Computed values

compound; symmetry; case; method; energy of formation [eV]
SnGe3Si2N8; Pm; neutral Sn-on-Ge antisite (site 1 of 3), 42-atom cell, from the pure elements; PET-OMat-S (machine-learned potential); 0.80